r²SCAN on HSE06 geometries gives Si_{Ga}–H_{i} in 3C-GaP (charge +1, spin 1/2, about C3v symmetry, nucleus: P with 4 Ga at 2.34 to 2.36 Å, 3.56 Å from the atom with the most spin, mean of 3 alike) (remark: this charge is never the stable one; the isotropic part lacks core polarization) an isotropic ³¹P hyperfine coupling a of 34.0 MHz and an axial ³¹P hyperfine coupling b (A∥ = a + 2b) of 3.80 MHz.

RPBE//rev-vdW-DF2 predicts that Si3H8* → SiH3SiHSiH3* + H* on Br-precovered, Si-terminated NbSi2(10-12) (6.5 Br/nm²) (cell cross-section 1.53 nm^2) (remark: the surface itself rearranges; the layer rearranges into a higher form than its reference, and a lower one may exist; an adsorbed state may be short-lived; the barrier may be far too high, as the top wasn't joined to the reactant; getting through the layer probably has a higher barrier; no saddle, as the path falls straight to the products) has an energy of the proposed path's top above the separately adsorbed products of 1.06 eV.

PBEsol ΔSCF on r²SCAN geometries gives S_{O}–Cu_{i} in baddeleyite-type HfO2 (charge -1, on the O site with 3 Hf at 2.04 to 2.14 Å, atom: Hf with 6 O at 2.13 to 2.36 Å, 1 S at 2.38 Å and 1 Cu at 2.65 Å, 2.2 Å from the defect) (remark: such values missed their lab check, which had only other elements; the frozen core may make Hf's shifts 10 to 20% too large) a core-level Hf 4f binding-energy shift (relative to the perfect crystal) of -1.24 eV.

r2SCAN predicts that a Si dangling bond (backed by two Si and one Ge) with added F near the interface of HfO2/SiO2 on Si0.5Ge0.5(001) strained to Si (d = 0.6 Å from interface 4 into Si0.5Ge0.5, lower Si0.5Ge0.5(001)/SiO2 interface) (remark: one site in one model; shallow levels aren't counted; a lower structure may be missing) has a stable charge across the gap of Si0.5Ge0.5 of 0.00 e.

PBEsol on HSE06 geometries predicts that Au_{Al} in w-AlN (charge -1, spin 1/2, about C3v symmetry, nucleus: Au with 4 N at 2.15 to 2.20 Å, part of the defect and with the most spin) (remark: transition-metal guests' couplings missed their lab check; the orbital term is left out, and may be large) has an isotropic ¹⁹⁷Au hyperfine coupling a of -50.6 MHz and an axial ¹⁹⁷Au hyperfine coupling b (A∥ = a + 2b) of 23.1 MHz.

r²SCAN on r²SCAN+rVV10 geometries gives an F atom (bonded to 2 Al of the surface) of reacted NF3 (split into N (on Al) and 3 × F (on Al)) on bare Al(111) surface (surface concentration Γ = 0.91 nm⁻²) (remark: other products may be lower) a Bader charge of F (ground state) of -0.95 e, a Bader charge of F (with the core hole, counting its charge) of -0.16 e and an adsorbate's gain of Bader electrons with the core hole (which overstates the charge transfer) of 0.25.

r²SCAN+rVV10 predicts that a loss peak (mostly the O-H stretch of hydrogen-bonded OH bonded to Si) in the infrared difference spectrum (after less before, reacting groups only, field normal to the surface, 20 cm-1 line width) of the step O-HfCl3* + H2S → O-HfCl2(SH)* + HCl (earlier: HfCl4 binds at O-H and loses Cl as HCl) on α-cristobalite SiO2(101) surface with 4.9 single silanol groups per nm² (supercell cross-section 1.6 nm²) (remark: such values missed their lab check in r2SCAN+rVV10; the product may have lower forms) has a harmonic wavenumber of 3634 cm-1.

r2SCAN predicts that an Al vacancy in the near-interface region of Si3N4 on polar-face Al0.25Ga0.75N (interface 2: N-polar Al0.25Ga0.75N(000-1) against Si3N4, site 1.4 Å into Al0.25Ga0.75N with 4 N neighbours) (remark: one site in one model; includes a wider rearrangement of the stack; the same calculation in HSE06 missed its lab check) has a transition level above valence band of Al0.25Ga0.75N (+3/+1) of 0.69 eV and a transition level above valence band of Al0.25Ga0.75N (+1/-1) of 1.31 eV.